DFT results

## KSr2Cr2F11 [I4/mmm]
r2SCAN+U results
maximum integrated spin magnetization within an atomic sphere: 2.37 μ_B

## K₃O₉Pu₂Sc [P3̄m1]
DFT (r2SCAN) results
net spin moment: 0.00 μB/atom

## BaCl₆CsPu [P3̄1c]
r2SCAN+rVV10 results
absolute local spin moment on Pu including SOC: 4.55 μ_B
net spin moment with SOC: 4.86 μB per formula unit

## Y3Pd2 [P4/mbm]
DFT (r2SCAN) results
maximum ρλ over the transport axes: 48.7 ×10⁻¹⁶ Ω m²

## LiPuBr6 [C2/m]
hybrid DFT (HSE06) results
theoretical VBM–CBM gap: 1.32 eV

## KTiF4 [Pnma]
r2SCAN+U shifted to the HSE06 gap results
refractive index n (λ → ∞): 1.46
ε_inf: 2.14
n(589 nm): 1.47
long-wavelength birefringence: 0.049
refractive-index anisotropy at 589 nm: 0.050
Abbe number: 63

## Ba₃Ge₂Te₆ [I4/mmm]
r2SCAN+rVV10 results
electric field gradient Vzz at Ge: -2.37 ×10²¹ V/m²
EFG asymmetry parameter η at the Ge site: 0.00
Ge NQCC (absolute value): 11.3 MHz
highest nuclear quadrupole resonance frequency of germanium: 1.88 MHz

## Ca₂In₃Sn₄ [C2/m]
DFT (r2SCAN) results
modulus of elasticity in shear: 18.7 GPa
Young modulus: 48.6 GPa
Poisson's ratio σ: 0.30
mass density: 6.14 g/cm3
bulk modulus: 40.2 GPa
universal elastic anisotropy index: 0.40